La3MoN5 in I4/mcm / DFT-HSE06 / calculated band gap 1.51 eV
C22H18O8 in P-1 / r²SCAN+rVV10 shifted to the HSE06 gap / refractive index at 589 nm (at 48° from b) 1.67 / refractive index at 589 nm (at 46° from a) 1.96 / refractive index at 589 nm (at 36° from c) 2.01
Chevrel-phase Mo3Te4 / DFT-r2SCAN / resistivity times mean free path along worst axis 177 ×10⁻¹⁶ Ω m²
Ni4Zr2ScGe4 in Immm, no. 71 / DFT-r2SCAN / interband ε2 (0.5 eV) 33 / interband ε2 (0.75 eV) 27 / interband ε2 (1 eV) 23 / interband ε2 (1.25 eV) 23 / interband ε2 (1.5 eV) 25 / interband ε2 (2 eV) 19
Nb2Mg2CuO8 in C2/c, no. 15 / DFT-r2SCAN / mean electron mass 3.90 m_e
GaBa2AsO in P2_1/m, no. 11 / r²SCAN+rVV10 / electrons per atom (filled shells, As 4s) 1.7 / band centre from the valence band top (filled shells, As 4s) -10.16 eV / electrons per atom (filled shells, As 4p) 4.3 / band centre from the valence band top (filled shells, As 4p) -1.92 eV / electrons per atom (filled shells, O 2p) 5.1 / band centre from the valence band top (filled shells, O 2p) -4.00 eV
NbHf in P2_1/m, no. 11 / DFT-r2SCAN / permittivity at 633 nm (ε1) -8.4 / permittivity at 633 nm (ε2) 15
Ca3Ag2AuIn3 in P-62m / DFT-r2SCAN / states at the Fermi level 0.55 per eV per atom
Mg2Ag7In2 in Imm2 / DFT-r2SCAN / permittivity at 633 nm (ε1) -19 / permittivity at 633 nm (ε2) 17
K2CeNpN4 in P2/m / DFT-r2SCAN / electron mass (along b) 4.2 m_e / electron mass (at 8° from a) 6.5 m_e / electron mass (at 8° from the normal to the ab plane) 26 m_e
cobalt(II) antimonate in P-31m, no. 162 / r²SCAN+U / field gradient Vzz (Co) 8.53 ×10²¹ V/m² / field gradient's asymmetry (Co) 0.00 / quadrupole coupling size (Co) 86.6 MHz / highest NQR line (Co) 18.6 MHz / field gradient Vzz (Sb) 6.24 ×10²¹ V/m² / field gradient's asymmetry (Sb) 0.00
AgNiO4 in P-1, no. 2 / r²SCAN+U / elastic constant (C11) 241 GPa / elastic constant (C12) 109 GPa / elastic constant (C13) 82.3 GPa / elastic constant (C22) 233 GPa / elastic constant (C23) 86.2 GPa / elastic constant (C33) 167 GPa
FeScP in P2_1/m, no. 11 / DFT-r2SCAN / states at the Fermi level 0.31 per eV per atom
Ca3Ir2Si3 in Cmcm, 193Ir Mössbauer spectrum / DFT-r2SCAN / isomer shift against Ir metal (Ir) 1.22 mm/s
Sc4SrO6 in Cmcm, no. 63 / DFT-r2SCAN / states at the Fermi level 0.33 per eV per atom
NiCuSn in P42/mmc / DFT-r2SCAN / field gradient Vzz (Ni) -1.71 ×10²¹ V/m² / field gradient's asymmetry (Ni) 0.00 / quadrupole coupling size (Ni) 6.68 MHz / highest NQR line (Ni) 3.34 MHz / field gradient Vzz (Cu) 5.92 ×10²¹ V/m² / field gradient's asymmetry (Cu) 0.94
EuRbI3 in Cmcm, no. 63 / r²SCAN+rVV10 / volume 43.4 Å³/atom
NaLiMn2F6 in R3 / DFT-HSE06 / sizes of the largest moments within atomic spheres (Mn) 4.26 μB
In2Au3Sr2 in Cmcm, no. 63 / DFT-r2SCAN / interband ε2 (0.5 eV) 75 / interband ε2 (0.75 eV) 48 / interband ε2 (1 eV) 32 / interband ε2 (1.25 eV) 25 / interband ε2 (1.5 eV) 20 / interband ε2 (2 eV) 13
Ir5La8Sr in C2/m, no. 12 / DFT-r2SCAN / mean Bader charge (Sr) 0.37 e / mean Bader charge (La) 1.13 e / mean Bader charge (Ir) -1.89 e
SnRh2Mg4Ge in P-6m2, no. 187 / DFT-r2SCAN / states at the Fermi level per eV per atom of its element (Rh 4d) 0.34 / states at the Fermi level per eV per atom of its element (Sn 5s) 0.036 / states at the Fermi level per eV per atom of its element (Sn 5p) 0.44 / states at the Fermi level per eV per atom of its element (Ge 4s) 0.037 / states at the Fermi level per eV per atom of its element (Ge 4p) 0.44
InHf4N3 in P63/mmc / DFT-HSE06 / calculated band gap 0.00 eV
AgIr3Ca2Ge4 in P-4m2, no. 115 / DFT-r2SCAN / field gradient Vzz (Ca) 1.36 ×10²¹ V/m² / field gradient's asymmetry (Ca) 0.49 / quadrupole coupling size (Ca) 1.35 MHz / highest NQR line (Ca) 0.281 MHz / field gradient Vzz (Ag) 9.30 ×10²¹ V/m² / field gradient's asymmetry (Ag) 0.00
AlIr4Ta3 in P4/mmm, no. 123 / DFT-r2SCAN / field gradient Vzz (Al) -0.16 ×10²¹ V/m² / field gradient's asymmetry (Al) 0.00 / quadrupole coupling size (Al) 0.584 MHz / highest NQR line (Al) 0.175 MHz
AgCrTiS4 in I212121 / DFT-r2SCAN / electrons per atom (filled shells, S 3p) 4.7 / band centre from the valence band top (filled shells, S 3p) -3.43 eV
Sr2Zn2Sn in C2/m / DFT-r2SCAN / permittivity at 633 nm (ε1) 2.4 / permittivity at 633 nm (ε2) 17
PuAgLiCl6 in P-31c, no. 163 / DFT-HSE06 / calculated band gap 1.96 eV
Zn3Ir2Ca4 in C2/m, no. 12 / DFT-r2SCAN / calculated band gap with spin-orbit coupling 0.00 eV
Rh2HfCa in P4/mmm, no. 123 / DFT-r2SCAN / plasma frequency 4.54 eV / rms Fermi velocity 6.44 ×10⁵ m/s / resistivity times mean free path 16.8 ×10⁻¹⁶ Ω m² / lowest plasma frequency 4.05 eV / highest plasma frequency 5.39 eV / resistivity times mean free path along best axis 11.7 ×10⁻¹⁶ Ω m²
CuAsO3 in R-3, no. 148 / DFT-r2SCAN / reflectance (450 nm) 18 % / reflectance (550 nm) 22 % / reflectance (633 nm) 19 % / reflectance (650 nm) 19 %
InGdF6 in Fm-3m, no. 225 / r²SCAN shifted to the HSE06 gap / refractive index at long wavelengths 1.38 / electronic permittivity 1.91 / refractive index at 589 nm 1.39 / Abbe number 88 / onset of direct absorption at 1 per μm 8.25 eV / calculated onset above band gap 0.30 eV
Ca6Sn2P in P-62m / DFT-r2SCAN / states at the Fermi level 0.37 per eV per atom